DFT results

RuCo (P2/m, monoclinic) by MACE-MPA-0 (machine-learned potential) -> bulk modulus B_0 246 GPa
ScIn3O6 (R3, rhombohedral) by SevenNet-0 (machine-learned potential) -> bulk modulus B_0 156 GPa
IrRh2Al3 (C2/m, monoclinic) by PET-OMat-S (machine-learned potential) -> bulk modulus B_0 201 GPa
CsRbCl2 (P4/mmm) by DFT-PBEsol -> bulk modulus B_0 16 GPa
PtPd2NiSi4 (Pm, monoclinic) by PET-OMat-S (machine-learned potential) -> bulk modulus B_0 153 GPa
Cd5S2Se2Te (Imm2, orthorhombic) by PET-OMAD-S (machine-learned potential) -> bulk modulus B_0 51 GPa
W2MoS8O (Cmmm) by PET-OMAD-S (machine-learned potential) -> bulk modulus B_0 79 GPa
Cd10SeSTe8 (Pm, monoclinic) by PET-MAD-S 1.6 (machine-learned potential) -> bulk modulus B_0 40 GPa